According to DFT-PBEsol, the band of the antisymmetric Hf-Cl stretch of Cl bonded to Hf (one mode per cell) at the reacting site after the step Hf-O-H* + HfCl4 → Hf-O-HfCl3* + HCl (earlier: HfCl4 binds at O-H and loses Cl as HCl, then H2O replaces the grafted group's Cl with OH, releasing HCl (three times)) on α-cristobalite SiO$_2$(101) with a single-silanol density of 4.9 nm⁻² (1.6 nm² per periodic cell) (remark: not checked against measurements; the product may have lower forms; less sure, as it couples to atoms that were held; rough, from few k-points) has an infrared intensity (per cell, summed over both in-plane directions) of 35 km/mol.
According to r²SCAN+rVV10, the band of the Ge-H stretch of GeH bonded to Ge and two Si (one mode per cell) at the reacting site after the step SiH2* → SiH* + H* (bridging neighbouring atoms of two dimers in one row (Ge and Ge)) on Si(001)-(2×1) with its outermost layer of Ge, otherwise bare (2.4 nm² per periodic cell) (remark: not checked against measurements; the product may have lower forms) has an infrared intensity (per cell, field normal to the surface) of 16 km/mol.